Calculated properties

Compound; Space group; Functional; Remark; Theoretical band gap [eV]
C13H13BrF3NO5; P-1; DFT-HSE06; -; 4.62
K₃PmY₂Se₆; #12; DFT-HSE06; 4f levels left out; 2.72
Sr2P7I; P213; DFT-HSE06; -; 2.78
RuC₃O₃Br₂; #12; DFT-HSE06; -; 3.47